a film of rhombohedral RbLuS₂(0001) on tetragonal BaHI(001) was studied in r2SCAN+rVV10 with HSE06 band edges, where its hole barrier from the film into the substrate equals 3.37 eV and its electron barrier from the substrate into the film equals 3.11 eV.